DFT results

A Cl atom (in ClSi; bonded to Si) of reacted SiCl2 (split into ClSi (on Al and Ru) and Cl (on Al and Ru)) on bare (110) face of RuAl (coverage 1.00 per nm²) was studied in PBEsol ΔSCF on r²SCAN+rVV10 geometries (remark: not checked against measurements; other products may be lower), where its Cl 2p3/2 CLS vs. Si-bonded Cl in gas-phase SiCl₂ (WF of the adsorbate-free surface added) equals -2.35 eV. Within r²SCAN ΔSCF on r²SCAN+rVV10 geometries, a Cl atom (bonded to 3 Ta of the surface; Cl-surface Ta 2.52 to 2.72 Å) of reacted AlCl3 (split into Al (on Ta) and 3 × Cl (on Ta)) on bare Ta(110) (coverage 0.81 per nm²) (remark: not checked against measurements; other products may be lower) is found to have a Cl 2p3/2 CLS vs. Al-bonded Cl in gas-phase AlCl₃ (WF of the adsorbate-free surface added) of -1.62 eV, a Cl 2p3/2 XPS shift due to initial-state effects, relative to Al-bound Cl in AlCl₃ vapor, after adding the work function of the surface without adsorbate of 1.68 eV and a final-state term of ΔBE(Cl 2p3/2) vs. Cl bonded to Al in gas-phase AlCl₃, after adding the work function Φ of the adsorbate-free surface of -3.30 eV. Within PBEsol ΔSCF on r²SCAN+rVV10 geometries, a Cl atom (in Cl4Nb; bonded to Nb; one of 2 alike) of reacted NbCl5 (split into Cl4Nb (on Al and O) and Cl (on Al)) on pristine α-Al₂O₃(0001) (coverage 0.73 per nm²) (remark: not checked against measurements; other products may be lower) is found to have a Cl 2p3/2 binding energy shift relative to the average over inequivalent Cl atoms bonded to Nb in gas-phase NbCl₅ of -2.22 eV. Within r²SCAN ΔSCF on r²SCAN+rVV10 geometries, a Cl atom (in BCl2; bonded to B) of reacted BCl3 (split into BCl2 (on N and Si) and Cl (on Si)) on bare β-Si3N4(0001) (coverage 0.67 per nm²) (remark: not checked against measurements; the surface is metastable, as it has a lower form; other products may be lower) is found to have a chemical shift ΔEb of the chlorine 2p3/2 binding energy relative to chlorine bonded to boron in BCl₃ vapour of -0.56 eV, a ΔBE_initial(Cl 2p3/2) vs. Cl bonded to B in BCl₃(g) of 0.83 eV and a final-state effect on the Cl 2p3/2 core-electron binding energy shift from Cl bonded to B in gaseous BCl₃ of -1.39 eV. A Cl atom (bonded to Si, and to Ir of the surface) of intact adsorbed SiMe3Cl on bare Ir(111) surface (coverage 0.98 per nm²) was studied in RPBE ΔSCF on r²SCAN+rVV10 geometries (remark: not checked against measurements; at best metastable, as a reacted form is lower), where its core-level Cl 2p3/2 binding-energy shift (relative to Cl bonded to Si in gaseous SiMe3Cl, after adding the adsorbate-free surface's work function) equals -0.63 eV. A Cl atom (in ClMoO2; bonded to Mo) of the adsorbed product of the step N-H* + MoO2Cl2 → N-MoO2Cl* + HCl on AlN(101̄0) with one NH₂ on each surface Al atom and one H on each surface N atom (coverage 1.08 per nm²) was studied in PBEsol ΔSCF on r²SCAN+rVV10 geometries (remark: not checked against measurements; the product may have lower forms), where its chemical shift ΔEb of the chlorine 2p3/2 binding energy relative to chlorine bonded to molybdenum in MoO₂Cl₂ vapour equals -3.97 eV. Within HSE06 ΔSCF on r²SCAN+rVV10 geometries, a Cl atom (bonded to Si of the surface) of reacted Si(nPr)Cl3 (split into C3H7Cl2Si (on O) and Cl (on Si)) on dehydrated a-SiO₂ surface carrying free OH groups (1.4 per nm²) alongside strained, exposed Si atoms (coverage 0.69 per nm²) (remark: not checked against measurements; one small patch, and a learned potential made the glass; the surface is metastable, as it has a lower form; other products may be lower) is found to have a core-level Cl 2p3/2 binding-energy shift (relative to Cl bonded to Si in gaseous Si(nPr)Cl3) of -0.07 eV. Within r²SCAN ΔSCF on r²SCAN+rVV10 geometries, a Cl atom (bonded to Ta) of intact adsorbed TaCl5 on amorphous HfO2 with 6.7 OH per nm² (coverage 0.84 per nm²) (remark: not checked against measurements; one small patch, and a learned potential made the glass; a bond of the surface opens) is found to have a Cl 2p3/2 core-level shift relative to Cl bonded to Ta in gas-phase TaCl₅ (heavy-atom neighbor at 2.27 Å) of -2.54 eV, an initial-state part of the Cl 2p3/2 shift (relative to Cl bonded to Ta in gaseous TaCl5, 2.27 Å from its heavy neighbour) of -1.72 eV and a final-state (screening) part of the Cl 2p3/2 shift (relative to Cl bonded to Ta in gaseous TaCl5, 2.27 Å from its heavy neighbour) of -0.82 eV. A Cl atom (in Cl3Ti; bonded to Ti, and to Ru of the surface; one of 2 alike) of the adsorbed product of the step TiCl4 → TiCl3* + Cl* on bare Ru(0001) surface (coverage 0.99 per nm²) was studied in RPBE ΔSCF on r²SCAN+rVV10 geometries (remark: not checked against measurements; the product may have lower forms), where its Cl 2p3/2 CLS vs. Ti-bonded Cl in gas-phase TiCl₄ (WF of the adsorbate-free surface added) equals -2.32 eV. A Cl atom (bonded to Si; one of 2 alike) of intact adsorbed Si2Cl6 on amorphous InGaZnO4 with 6.9 OH per nm² (coverage 0.86 per nm²) was studied in PBEsol ΔSCF on r²SCAN+rVV10 geometries (remark: not checked against measurements; one small patch, and a learned potential made the glass; the surface is metastable, as it has a lower form; at best metastable, as a reacted form is lower; a bond of the surface opens), where its chemical shift ΔEb of the chlorine 2p3/2 binding energy relative to chlorine bonded to silicon in Si₂Cl₆ vapour equals -2.01 eV. A Cl atom (in BCl2; bonded to B; one of 2 alike) of the adsorbed product of the step O-H* + BCl3 → O-BCl2* + HCl on (2×1)-reconstructed Ge(100) surface with one Ge–OH and one Ge–H per dimer, all Ge–OH on the same side of the row (coverage 0.78 per nm²) was studied in r²SCAN ΔSCF on r²SCAN+rVV10 geometries (remark: not checked against measurements; the product may have lower forms), where its chemical shift ΔEb of the chlorine 2p3/2 binding energy relative to chlorine bonded to boron in BCl₃ vapour equals -2.12 eV, its ΔBE_initial(Cl 2p3/2) vs. Cl bonded to B in BCl₃(g) equals -0.73 eV and its final-state effect on the Cl 2p3/2 core-electron binding energy shift from Cl bonded to B in gaseous BCl₃ equals -1.39 eV. Within PBEsol ΔSCF on r²SCAN+rVV10 geometries, a Cl atom (in ClMoO2; bonded to Mo) of the adsorbed product of the step Si-H* + MoO2Cl2 → Si-MoO2Cl* + HCl on Si(110) surface with each outermost Si atom capped by one H atom (coverage 0.80 per nm²) (remark: not checked against measurements; the product may have lower forms; less sure, as electrons probably drifted into a level that the hole pulls down) is found to have a chemical shift ΔEb of the chlorine 2p3/2 binding energy relative to chlorine bonded to molybdenum in MoO₂Cl₂ vapour of -2.61 eV.